First-principles data

We ran r2SCAN+rVV10 on ZnRb2Te2 (Ibam) and found that its Te 5p PDOS per atom integrated over occupied states is 5.2 and its centroid of the occupied Te 5p PDOS (E_VBM = 0) is -1.14 eV. When SnNa2TeO6 (P-31c) is calculated with r2SCAN, the Sn 5s PDOS per atom integrated over occupied states is 0.7, the centroid of the occupied Sn 5s PDOS (E_VBM = 0) is -5.76 eV, the Sn 5p PDOS per atom integrated over occupied states is 0.9, the centroid of the occupied Sn 5p PDOS (E_VBM = 0) is -3.30 eV, the Te 5s PDOS per atom integrated over occupied states is 0.7 and the centroid of the occupied Te 5s PDOS (E_VBM = 0) is -8.91 eV. When Ti5GaAs2 (I4/mcm) is calculated with r2SCAN, the Ti 3d PDOS per atom integrated over occupied states is 3.0, the normalized first moment of the occupied Ti 3d projected density of states about E_F is -1.62 eV, the Ga 4s PDOS per atom integrated over occupied states is 1.1, the normalized first moment of the occupied Ga 4s projected density of states about E_F is -7.19 eV, the Ga 4p PDOS per atom integrated over occupied states is 2.6 and the normalized first moment of the occupied Ga 4p projected density of states about E_F is -2.97 eV. We ran r2SCAN+rVV10 on C8H6O4 (P-1) and found that its C 2p PDOS per atom integrated over occupied states is 2.5, its centroid of the occupied C 2p PDOS (E_VBM = 0) is -5.72 eV, its H 1s PDOS per atom integrated over occupied states is 0.6, its centroid of the occupied H 1s PDOS (E_VBM = 0) is -6.52 eV, its O 2p PDOS per atom integrated over occupied states is 4.4 and its centroid of the occupied O 2p PDOS (E_VBM = 0) is -5.08 eV. We ran r2SCAN on SrB2O4 (P21/c) and found that its B 2p PDOS per atom integrated over occupied states is 1.0, its centroid of the occupied B 2p PDOS (E_VBM = 0) is -5.10 eV, its O 2p PDOS per atom integrated over occupied states is 5.0 and its centroid of the occupied O 2p PDOS (E_VBM = 0) is -2.80 eV. When Ga4Cu2Ti3 (C2/m) is calculated with r2SCAN, the Ti 3d PDOS per atom integrated over occupied states is 2.9, the normalized first moment of the occupied Ti 3d projected density of states about E_F is -1.61 eV, the Cu 3d PDOS per atom integrated over occupied states is 9.6, the normalized first moment of the occupied Cu 3d projected density of states about E_F is -3.60 eV, the Ga 4s PDOS per atom integrated over occupied states is 1.1 and the normalized first moment of the occupied Ga 4s projected density of states about E_F is -7.18 eV. When SnGaNb6 (Amm2) is calculated with r2SCAN, the Sn 5s PDOS per atom integrated over occupied states is 1.2, the normalized first moment of the occupied Sn 5s projected density of states about E_F is -8.66 eV, the Sn 5p PDOS per atom integrated over occupied states is 2.8 and the normalized first moment of the occupied Sn 5p projected density of states about E_F is -3.43 eV. When La5InGe2 (I4/mcm) is calculated with r2SCAN, the In 5p PDOS per atom integrated over occupied states is 2.5, the normalized first moment of the occupied In 5p projected density of states about E_F is -0.96 eV, the Ge 4s PDOS per atom integrated over occupied states is 1.4, the normalized first moment of the occupied Ge 4s projected density of states about E_F is -7.91 eV, the Ge 4p PDOS per atom integrated over occupied states is 2.9 and the normalized first moment of the occupied Ge 4p projected density of states about E_F is -1.78 eV. We ran r2SCAN on UGd2N4 (Pbam) and found that its Gd 5d PDOS per atom integrated over occupied states is 1.5, its centroid of the occupied Gd 5d PDOS (E_VBM = 0) is -2.50 eV, its Gd 4f PDOS per atom integrated over occupied states is 7.1, its centroid of the occupied Gd 4f PDOS (E_VBM = 0) is -3.69 eV, its U 6d PDOS per atom integrated over occupied states is 1.9 and its centroid of the occupied U 6d PDOS (E_VBM = 0) is -3.08 eV. We ran r2SCAN on PtRhFeTi (I-4m2) and found that its Ti 3d PDOS per atom integrated over occupied states is 2.8, its normalized first moment of the occupied Ti 3d projected density of states about E_F is -2.39 eV, its Fe 3d PDOS per atom integrated over occupied states is 6.5, its normalized first moment of the occupied Fe 3d projected density of states about E_F is -3.08 eV, its Rh 4d PDOS per atom integrated over occupied states is 8.4 and its normalized first moment of the occupied Rh 4d projected density of states about E_F is -2.76 eV. We ran r2SCAN+rVV10 on Ca2AgCs3Cl9 (P-3m1) and found that its Cs 5p PDOS per atom integrated over occupied states is 6.0, its normalized first moment of the occupied Cs 5p projected density of states about E_F is -6.62 eV, its Ag 4d PDOS per atom integrated over occupied states is 9.5, its normalized first moment of the occupied Ag 4d projected density of states about E_F is -3.10 eV, its Cl 3p PDOS per atom integrated over occupied states is 5.7 and its normalized first moment of the occupied Cl 3p projected density of states about E_F is -1.85 eV. When Na2PbInCl5 (Cmc21) is calculated with r2SCAN+rVV10, the Pb 6s PDOS per atom integrated over occupied states is 2.0, the centroid of the occupied Pb 6s PDOS (E_VBM = 0) is -6.53 eV, the Pb 6p PDOS per atom integrated over occupied states is 1.3, the In 5s PDOS per atom integrated over occupied states is 1.9, the centroid of the occupied In 5s PDOS (E_VBM = 0) is -2.06 eV and the In 5p PDOS per atom integrated over occupied states is 0.8.